clean TiN (100) facet, reaction triazole → C2H2N3* + H* (by N-H scission, on the surface's metal atoms; triazole = 1,2,4-triazole), 1.16 nm² cell
functional: optB88-vdW//r2SCAN+rVV10
remark: r2SCAN+rVV10 missed its lab check on barriers
activation energy Ea referenced to the adsorbed state: 1.02 eV
transition-state energy relative to the separated reactants: -0.09 eV